First-principles data

Q: What does HSE06 give for a Ge vacancy near the interface of HfO2/SiO2 on Si0.5Ge0.5(001) strained to Si (1.7 Å into the Si0.5Ge0.5 from interface 1, the upper (001) face of Si0.5Ge0.5 against SiO2, at a site bonded to 4 Si) (remark: one site in one model; a nearby site is lower; a lower state of another sort isn't counted; includes a wider rearrangement of the stack; not converged with the cell's size; this method missed its lab check)?
A: The -1/-2 CTL relative to the Si0.5Ge0.5 VBM is 0.68 eV, the EC − Et (-1/-2, Si0.5Ge0.5) is 0.06 eV, the thermodynamic charge-state transition energy (-1/-2) measured from the valence band top of amorphous SiO2 is 5.17 eV, the depth of the (-1/-2) defect level below the conduction band edge of amorphous SiO2 is 2.30 eV, the thermodynamic charge-state transition energy (-1/-2) measured from the valence band top of amorphous HfO2 is 4.39 eV and the depth of the (-1/-2) defect level below the conduction band edge of amorphous HfO2 is 1.17 eV.

Q: What does HISS give for interstitial hydrogen near the SiO2-on-Si0.5Ge0.5(001) interface, Si0.5Ge0.5 strained to Si (d = 4.0 Å from interface 2 into Si0.5Ge0.5, q = +1: 2 Si neighbours, q = -1: 1 Si neighbours) (remark: one site in one model; its depth differs with its charge; the same calculation in HSE06 missed its lab check)?
A: The +1/-1 CTL relative to the Si0.5Ge0.5 VBM is 0.60 eV.

Task: estimate the HSE06 result for a Si vacancy near the interface of pseudomorphic Si0.5Ge0.5 on Si(001) (4.8 Å into the Si from interface 1, at a site bonded to 4 Si) (remark: one site in one model; one charge is only metastable; this method missed its lab check).
Answer: +1/0 CTL relative to the Si0.5Ge0.5 VBM -0.34 eV, EC − Et (+1/0, Si0.5Ge0.5) 1.07 eV, thermodynamic transition level ε(+1/0) relative to the Si valence band maximum 0.17 eV and E_CBM(Si) − ε(+1/0) 0.95 eV